Computed values

With ωB97M-V//ωB97X-D3(BJ), we obtain for the reaction Bi(NH$_{2}$)$_{2}$(g) + e⁻ → Bi(NH$_{2}$)⁻(g) + NH$_{2}$(g) (remark: not checked against measurements) a reaction threshold energy from thermochemistry at 0 K of 0.97 eV.
Calculations on Ti-substituted Pca2₁ ZrO$_{2}$, 12.5% of cation sites ((001) film, -2% biaxial strain, Zr$_{28}$Ti$_{4}$O$_{64}$ SQS cell, single domain, axis 1 = long axis, axis 3 ∥ P (fluorite reference)) with DFT (LDA) (remark: not checked against measurements) yield a stress-form piezoelectric constant (e33) of -1.15 C/m2, a stress-form piezoelectric constant (e31) of -0.88 C/m2, a stress-form piezoelectric constant (e32) of -2.06 C/m2, a stress-form piezoelectric constant (e15) of -0.09 C/m2 and a stress-form piezoelectric constant (e24) of 1.04 C/m2.
Calculations on O_i at the (113) twin in C54 TiSi$_{2}$ (1 solute atom per 0.72 nm², axes chosen with a < b < c) with RPBE (remark: not checked against measurements) yield an E$_{seg}$ at the most stable site, relative to a bulk TiSi$_{2}$ interstitial site (negative = bound) of -1.96 eV.
Calculations on AlHF$_{2}$* on Rh(111) with RPBE//rev-vdW-DF2 (remark: the same calculation in rev-vdW-DF2 missed its lab check; a bond is so stretched that an adsorbate may be little more than its pieces) yield a surface binding energy of the adsorbate, E$_{b}$ (negative if bound) of -1.72 eV and a formation energy w.r.t. Al(s) + HF(g) + H$_{2}$(g) of -3.80 eV.
With PBEsol on r2SCAN geometries, we obtain for the $\mathrm{Mo_{Si}}$ defect in NiSi (Pnma, no. 62) (remark: not checked against measurements) a Mo impurity formation energy, referenced to bulk Mo and bulk Si of 3.00 eV.
With r2SCAN+rVV10, we obtain for the reaction Ge-H* + SiMe3(NMe2) → Ge-SiMe3* + HNMe2 (SiMe3(NMe2) = (dimethylamino)trimethylsilane) on H-terminated Si$_{0.5}$Ge$_{0.5}$(100)-(2×1) (one H per dimer atom) (1.22 nm² of surface per supercell) (remark: one random arrangement of the alloy) a newly formed Si-Ge bond length in the product of 2.40 Å.
With HSE06 on r2SCAN geometries, we obtain for an In atom (bonded to 5 O; 3.53 Å from the defect) at an O vacancy holding two H (charge +2; as one H on metal and a hydroxyl; the missing O was bonded to 3 In; nearest metals In at 2.1 Å, In at 2.1 Å, In at 2.3 Å, In at 3.4 Å and In at 3.6 Å) in amorphous In-Zn oxide (In:Zn = 5:1) (remark: such values missed their lab check, which had only other elements; a learned potential made the glass; includes a lasting rearrangement of the glass) a QCC C_Q for In-115 of 91 MHz.
Calculations on Sn_Al at the Σ5(310)[001] STGB in RuAl (CsCl structure) (solute coverage 1.18 atoms/nm²) with LAK + Landauer transport (remark: the same calculation in r2SCAN missed its lab check on pure metals' clean boundaries; may not be converged) yield an increase in resistance-area product over the clean boundary of 0.080 fΩ m², an areal resistance of 2.65 fΩ m², an average electron reflection coefficient of 77.5 % and a ballistic Landauer conductance per unit area of 0.2925 ×10¹⁵ S/m².
Calculations on rock-salt TiC (Fm-3m) with PBEsol + Boltzmann transport with electron-phonon scattering (remark: the same calculation in r2SCAN missed its lab check on Hall coefficients for a constant mean free path; may not be converged) yield an ordinary Hall coefficient R$_{0}$ in the weak-field limit at 295 K (negative for electron-like carriers) of 0.408 ×10⁻¹⁰ m³/C and a 295 K carrier Hall mobility (phonon scattering only) of 3.4 cm²/Vs.
With ωB97M-V//r2SCAN+rVV10, we obtain for the reaction La* + 3 F* + 2 SiCl4(g) → La vacancy + LaFCl2(g) + 2 SiFCl3(g) at a top La atom (originally bonded to 9 F) on LaF3(0001) (1.33 nm² cell) (remark: r2SCAN+rVV10 missed its lab check on which materials etch) an overall reaction energy per atom removed of 5.50 eV.
With r2SCAN+rVV10, we obtain for an inhibitor layer of (3-aminopropyl)triethoxysilane (bound by APTES → SiC9H22NO3* + H*, opening a bond of the surface) on a-Si$_{3}$N$_{4}$ with an areal density of 4.3 per nm² for NH$_{2}$ and 4.3 per nm² for NH (1.16 nm² of surface per supercell) (remark: this method missed its lab check on layers' densities and losses; one patch of a glass that a learned potential made; sensitive to the site; the slab has a lower form; this layer may not form) a ΔE per molecule added, θ = 0 → 0.9 nm⁻² of -1.66 eV, a ΔE per molecule added, θ = 0.9 → 1.7 nm⁻² of -1.79 eV and a ΔE per molecule added, θ = 1.7 → 2.6 nm⁻² of -0.93 eV.
With transition-state theory on HSE06-D3(BJ)//r2SCAN+rVV10, we obtain for the reaction MoOF4 → MoOF3* + F* at a full inhibitor layer of acetic acid (bound by AcOH + OH* → C2H3O2* + H2O; 3.4 per nm²), less one molecule per cell, on amorphous SiO$_{2}$ surface bearing 4.1 OH groups per nm² (1.45 nm² slab cell, gas phase at 10 Pa) (remark: not checked against measurements; one patch of a glass that a learned potential made; the slab has a lower form; with estimated vibrations) a log10 of the rate constant from the adsorbed state in s⁻¹ at 400 °C of 1.7.
Calculations on the reaction BOC(CH3)(CHC(CH3)(O))* → acac* + B* on Ru(0001) (acac: acetylacetonate) with harmonic transition-state theory on r2SCAN+rVV10//rev-vdW-DF2 (remark: the same calculation in rev-vdW-DF2 missed its lab check on barriers) yield a lg(k$_{fwd}$/s⁻¹) at 200 °C of 0.8, a lg(k$_{fwd}$/s⁻¹) at 300 °C of 3.0, a lg(k$_{fwd}$/s⁻¹) at 400 °C of 4.5 and a log₁₀(k_−1/s⁻¹), reverse step, per site with θ = 1 for each reacting adsorbate, T = 300 °C of 6.7.
Calculations on the gas-phase dissociative electron attachment e⁻ + nPrSH → C2H5 + CH2SH⁻ (parent molecule: 1-propanethiol) with ωB97M-V//ωB97X-D3(BJ) (remark: not checked against measurements) yield a reaction threshold energy from thermochemistry at 0 K of 2.94 eV.
Calculations on the gas-phase ion-pair dissociation e⁻ + MoH$_{3}$ → MoH$_{2}$⁺ (rearranged) + H⁻ + e⁻ with r2SCAN-D4//ωB97X-D3(BJ) (remark: not checked against measurements) yield a reaction threshold energy from thermochemistry at 0 K of 9.08 eV.
Calculations on a Ga atom (neighbours O at 1.81, 1.84 and 1.86 Å; nearest metal Zn at 2.86 Å; 3.18 Å from the defect) with the most spin in its sphere at an O vacancy holding one H (charge 0; as H on metal; the missing O was bonded to 1 In, 1 Ga and 1 Zn; nearest metals Ga at 1.8 Å, In at 2.1 Å, Zn at 2.5 Å, Ga at 2.9 Å and Zn at 3.1 Å) in amorphous In-Ga-Zn-O (In:Ga:Zn = 1:2:1) with HSE06 on r2SCAN geometries (remark: a learned potential made the glass; it may ionize in a larger cell; this form is never the stable one in HSE06) yield a N$_{s}$↑ − N$_{s}$↓ in the atom's PAW sphere of 0.057 electrons, a n$_{p}$↑ − n$_{p}$↓ within the atomic PAW sphere of 0.081 electrons and a d-orbital spin population in the atom's PAW sphere of 0.016 electrons.
Calculations on wurtzite AlN:Ge with 6.25% cation-site substitution and 2.08% of cation sites vacant for charge compensation (unstressed, one Al$_{44}$Ge$_{3}$N$_{48}$ SQS, +P to −P along the lowest unconstrained path located, 48 f.u. switched) with DFT-r2SCAN (remark: not checked against measurements) yield an energy barrier for polarization reversal of 77.8 meV per formula unit.
Calculations on the formation of one Al adatom and one surface-bound acac ligand from Al(acac) adsorbed on Mo(111) (acac: acetylacetonate) with r2SCAN+rVV10//rev-vdW-DF2 (remark: this method puts whole depositions too far uphill) yield a reaction energy relative to isolated adsorbed species, without coadsorbate interactions of -0.19 eV.
With ωB97X-D3(BJ), we obtain for the exchange reaction SiH$_{2}$I$_{2}$(g) + Al(C$_{2}$H$_{5}$)$_{3}$(g) → SiHI$_{2}$CH$_{2}$CH$_{3}$(g) + AlH(C$_{2}$H$_{5}$)$_{2}$(g) a length of the reacting Si–H bond in the first reactant of 1.48 Å, a Mayer's bond order for the reacting silicon-hydrogen bond in the first-listed reactant of 0.94, a Hirshfeld atomic charge on silicon in reactant 1 of 0.24 e, an internuclear distance of the reacting Al–C bond in the second reactant of 1.96 Å, an Al-C Mayer BO (reacting bond, reactant 2) of 1.03 and a Hirshfeld charge on Al in the second reactant of 0.57 e.
Calculations on the gas-phase dissociative ionization e⁻ + TaCl4(OtBu) → TaCl4 + OtBu⁺ (rearranged) + 2 e⁻ with r2SCAN-D4//ωB97X-D3(BJ) (remark: not checked against measurements) yield a reaction threshold energy from thermochemistry at 0 K of 10.16 eV.
Calculations on the gas-phase reaction WO(OMe)4 → WO(OMe)3 + OMe with PBE0-D3(BJ) yield an interatomic distance from tungsten to the oxygen atom of the leaving ligand in the reactant of 1.901 Å, a total Wiberg-Mayer bond order to the leaving ligand of 0.82, a relaxed bond stiffness (inverse compliance) of the bond being cleaved of 340 N/m, a Bader charge of the leaving ligand in the reactant of -0.56 e and a vertical bond dissociation energy, electronic energy only of 443 kJ/mol.
With ωB97M-V//ωB97X-D3(BJ), we obtain for gaseous HfHCl3 (name: trichlorohydridohafnium) a H 1s character of the orbital vacated on vertical ionization of 60 %, a Hf 5d character of the orbital vacated on vertical ionization of 22 %, a Hf 6s character of the orbital vacated on vertical ionization of 8 %, a Cl 3p character of the orbital vacated on vertical ionization of 6 %, an ionized-orbital character not attributable to occupied free-atom shells (vertical ionization) of 4 % and a hole-orbital RMS radius (vertical ionisation) of 1.3 Å.
With LAK on r2SCAN geometries, we obtain for an O atom (bonded to 1 In, 1 Ga and 1 Zn; 3.84 Å from the defect) at interstitial H (charge +1; as a hydroxyl; nearest metals In at 2.5 Å, In at 2.7 Å, In at 2.7 Å, Zn at 2.7 Å and Ga at 2.7 Å) in amorphous InGaZnO4 (cooled at 3 K/ps) (remark: such values missed their lab check; a learned potential made the glass) a ¹⁷O QCC (C_Q) of 4.94 MHz.
Calculations on the gas-phase reaction BCl2(OtBu) → BCl(OtBu) + Cl with a collision-limit estimate on CCSD(T)//PBE0-D3(BJ) (remark: not checked against measurements) yield a log10 of the upper limit to the high-pressure-limit rate constant (s⁻¹) at 200 °C of -36.2, a log10 of the upper limit to the high-pressure-limit rate constant (s⁻¹) at 300 °C of -26.8 and a log10 of the upper limit to the high-pressure-limit rate constant (s⁻¹) at 400 °C of -20.2.